Calculated properties

r²SCAN predicts that AlSb (F-43m) with Si on 3.12% of the Al sites (5.4×10²⁰ cm⁻³) (periodic array of neutral dopants, at the undoped r2SCAN+rVV10 lattice, no spin-orbit coupling) (remark: not checked against measurements; its carriers are neither clearly free nor bound) has a calculated in-gap impurity band centroid above the valence band edge of 1.43 eV, a calculated energy of the in-gap impurity band bottom with respect to the valence band edge of 1.06 eV, a calculated upper edge of the in-gap impurity band relative to the VBM of 1.57 eV, an occupied fraction of the impurity-derived gap states of 49 %, a weight of the in-gap impurity states on the Si site of 18 % and a contribution from the neighbours of Si to the impurity band in the band gap of 42 %.

LAK on r2SCAN geometries predicts that InGaZnO4 (R3m) with Sn on 25% of the Zn sites (3.1×10²¹ cm⁻³) (crystal with Ga and Zn in separate layers, periodic array of neutral dopants, at the undoped r2SCAN lattice, site symmetry m, no spin-orbit coupling) (remark: not checked against measurements; the host is distorted throughout the cell; another form is close in energy, and other methods may prefer it) has a calculated in-gap impurity band centroid above the valence band edge of 2.49 eV, a calculated energy of the in-gap impurity band bottom with respect to the valence band edge of 1.44 eV, a calculated upper edge of the in-gap impurity band relative to the VBM of 2.81 eV, an occupied fraction of the impurity-derived gap states of 100 %, a weight of the in-gap impurity states on the Sn site of 31 % and a contribution from the neighbours of Sn to the impurity band in the band gap of 44 %.

TASK on r2SCAN geometries gives 4H-SiC (P63mc) with S on 1.56% of the Si sites (7.6×10²⁰ cm⁻³) (periodic array of neutral dopants, site beside 4 C (hexagonal), at the undoped r2SCAN lattice, site symmetry m, no spin-orbit coupling) (remark: not checked against measurements; another form is close in energy, and other methods may prefer it) a calculated in-gap impurity band centroid above the valence band edge of 1.20 eV, a calculated energy of the in-gap impurity band bottom with respect to the valence band edge of 1.08 eV, a calculated upper edge of the in-gap impurity band relative to the VBM of 1.29 eV, an occupied fraction of the impurity-derived gap states of 100 %, a weight of the in-gap impurity states on the S site of 24 % and a contribution from the neighbours of S to the impurity band in the band gap of 39 %.

r²SCAN predicts that Si3Ge:Mg (P-4m2, [Mg] = 7.5×10²⁰ cm⁻³, 6.25% of Ge sites) (ordered alloy, periodic array of neutral dopants, at the undoped r2SCAN lattice, no spin-orbit coupling) (remark: not checked against measurements; its carriers are neither clearly free nor bound; the valence band edge is ill-defined) has a calculated in-gap impurity band centroid above the valence band edge of 0.09 eV, a calculated energy of the in-gap impurity band bottom with respect to the valence band edge of -0.14 eV, a calculated upper edge of the in-gap impurity band relative to the VBM of 0.28 eV, an occupied fraction of the impurity-derived gap states of 26 %, a weight of the in-gap impurity states on the Mg site of 4 % and a contribution from the neighbours of Mg to the impurity band in the band gap of 28 %.

TASK on r2SCAN geometries predicts that InGaZnO4 (R3m) with Sb on 4% of the In sites (4.9×10²⁰ cm⁻³) (crystal with Ga and Zn in separate layers, periodic array of neutral dopants, at the undoped r2SCAN lattice, no spin-orbit coupling) (remark: not checked against measurements) has a calculated in-gap impurity band centroid above the valence band edge of 1.81 eV, a calculated energy of the in-gap impurity band bottom with respect to the valence band edge of 1.72 eV, a calculated upper edge of the in-gap impurity band relative to the VBM of 1.83 eV, an occupied fraction of the impurity-derived gap states of 100 %, a weight of the in-gap impurity states on the Sb site of 32 % and a contribution from the neighbours of Sb to the impurity band in the band gap of 53 %.

LAK on r2SCAN geometries predicts that 0.781 at.% S-substituted Si (Fd-3m, impurity density 3.9×10²⁰ cm⁻³) (periodic array of neutral dopants, at the undoped r2SCAN lattice, no spin-orbit coupling) (remark: not checked against measurements; its carriers are neither clearly free nor bound) has a calculated in-gap impurity band centroid above the valence band edge of 1.00 eV, a calculated energy of the in-gap impurity band bottom with respect to the valence band edge of 0.70 eV, a calculated upper edge of the in-gap impurity band relative to the VBM of 1.10 eV, an occupied fraction of the impurity-derived gap states of 96 %, a weight of the in-gap impurity states on the S site of 14 % and a contribution from the neighbours of S to the impurity band in the band gap of 36 %.

r²SCAN predicts that BP (F-43m) with Cd on 1.56% of the B sites (6.7×10²⁰ cm⁻³) (periodic array of neutral dopants, at the undoped r2SCAN lattice, no spin-orbit coupling) (remark: not checked against measurements; its carriers are neither clearly free nor bound; the valence band edge is ill-defined) has a calculated in-gap impurity band centroid above the valence band edge of 0.17 eV, a calculated energy of the in-gap impurity band bottom with respect to the valence band edge of -0.02 eV, a calculated upper edge of the in-gap impurity band relative to the VBM of 0.40 eV, an occupied fraction of the impurity-derived gap states of 76 %, a weight of the in-gap impurity states on the Cd site of 13 % and a contribution from the neighbours of Cd to the impurity band in the band gap of 28 %.

r²SCAN gives F-43m GaP containing 3.9×10²⁰ cm⁻³ of O_P defects (1.56% of P sites) (periodic array of neutral dopants, at the undoped r2SCAN lattice, no spin-orbit coupling) (remark: not checked against measurements) a calculated in-gap impurity band centroid above the valence band edge of 1.23 eV, a calculated energy of the in-gap impurity band bottom with respect to the valence band edge of 0.79 eV, a calculated upper edge of the in-gap impurity band relative to the VBM of 1.36 eV, an occupied fraction of the impurity-derived gap states of 50 %, a weight of the in-gap impurity states on the O site of 8 % and a contribution from the neighbours of O to the impurity band in the band gap of 36 %.

LAK on r2SCAN geometries gives SiGe (space group F-43m) doped with S to 1.5×10²¹ cm⁻³ (6.25% substitution of Ge) (ordered alloy, periodic array of neutral dopants, at the undoped r2SCAN lattice, no spin-orbit coupling) (remark: not checked against measurements; its carriers are neither clearly free nor bound) a calculated in-gap impurity band centroid above the valence band edge of 1.10 eV, a calculated energy of the in-gap impurity band bottom with respect to the valence band edge of 0.67 eV, a calculated upper edge of the in-gap impurity band relative to the VBM of 1.29 eV, an occupied fraction of the impurity-derived gap states of 98 %, a weight of the in-gap impurity states on the S site of 15 % and a contribution from the neighbours of S to the impurity band in the band gap of 38 %.

TASK on r2SCAN geometries gives orthorhombic Pmc2₁ MgZnO2 with Hf at 2.6×10²¹ cm⁻³ on 12.5% of Zn sites (ordered alloy, periodic array of neutral dopants, at the undoped r2SCAN lattice, no spin-orbit coupling) (remark: not checked against measurements; the host is distorted throughout the cell) a calculated in-gap impurity band centroid above the valence band edge of 2.88 eV, a calculated energy of the in-gap impurity band bottom with respect to the valence band edge of 2.43 eV, a calculated upper edge of the in-gap impurity band relative to the VBM of 3.06 eV, an occupied fraction of the impurity-derived gap states of 100 %, a weight of the in-gap impurity states on the Hf site of 2 % and a contribution from the neighbours of Hf to the impurity band in the band gap of 1 %.